DFT results

- GaAl2As2P [Cm]: DFT (PBE) formation energy -0.48 eV atom⁻¹
- Ni6AuCu2Sn3 [P-3m1]: DFT (PBE) (remark: doubtful: it includes the strain energy of another functional's geometry) formation energy -0.11 eV atom⁻¹
- Nb3Cl8 [P-3m1], two-dimensional structure, 1L: SevenNet-l3i5 (machine-learned potential) (remark: doubtful: it includes the strain energy of another functional's geometry) formation energy -1.31 eV atom⁻¹
- Be3La2As4 [P-6m2]: AM05 (remark: doubtful: it includes the strain energy of another functional's geometry) formation energy -0.52 eV atom⁻¹
- ordered Cd0.5Zn0.5S [P3m1]: DFT (LDA) (remark: doubtful: it includes the strain energy of another functional's geometry) formation energy -0.76 eV atom⁻¹
- IrPtGe2 [Pmn21]: DFT (LDA) formation energy -0.47 eV atom⁻¹
- Co3NiGe2 [Pm]: SCAN (remark: doubtful: it includes the strain energy of another functional's geometry) formation energy -0.17 eV atom⁻¹
- Ni4AgCuSn2 [P4/mmm]: DFT (r2SCAN) (remark: doubtful: it includes the strain energy of another functional's geometry) formation energy -0.05 eV atom⁻¹
- CsRb2Sn3I9 [P-3m1]: PET-OMAD-S (machine-learned potential) formation energy -1.03 eV atom⁻¹
- Fe2PtNi9 [P4/mmm]: TPSS (remark: doubtful: it includes the strain energy of another functional's geometry) formation energy -0.07 eV atom⁻¹
- HfZrSi2S2 [Imma]: DFT (r2SCAN) (remark: doubtful: it includes the strain energy of another functional's geometry) formation energy -1.31 eV atom⁻¹
- TiNbN2 [Pmm2]: WC formation energy -1.43 eV atom⁻¹